rev-vdW-DF2 run on MoSeTe (P-6m2) (remark: without LO-TO splitting) finished: maximum zone-center phonon frequency (no LO-TO splitting) = 330 cm-1
GGA-PBE run on BaPbZrNbO6 (P4mm) finished: computed bandgap = 0.0 eV
MACE-MPA-0 (machine-learned potential) run on Pt3NiGeSi3 (Pm, #6) (remark: without LO-TO splitting) finished: maximum zone-center phonon frequency (no LO-TO splitting) = 395 cm-1
PBE0@PBE run on platinum ditelluride (PtTe2), sheet, +1.5% uniaxial strain along the shortest lattice vector finished: E_vac − E_VBM = 5.3 eV